Within r²SCAN+rVV10, monoclinic Zr4Te3 (001) [C2/m, No. 12] is found to have a work function of 3.73 eV. hexagonal AlLaSi (11-20) [P-6m2, No. 187] was studied in DFT-r2SCAN, where its work function equals 3.86 eV. Within DFT-PBE, CsCl-type TlLa (110) is found to have a work function of 3.08 eV. Within DFT-r2SCAN, tetragonal OsThSi3 (110) [I4mm, No. 107] is found to have a work function of 4.09 eV. perovskite NiCaH3 (211) (spin-paired calculation) was studied in r²SCAN+rVV10, where its work function equals 3.10 eV. tetragonal Pd2Hf3Ca (001) [P4/mmm, No. 123] was studied in DFT-r2SCAN, where its work function equals 1.94 eV. Within DFT-r2SCAN, hexagonal GaPt (10-10) [P63/mmc, No. 194] is found to have a work function of 4.48 eV. Within DFT-PBE, cubic AuBa (110) [Pm-3m, No. 221] is found to have a work function of 2.37 eV.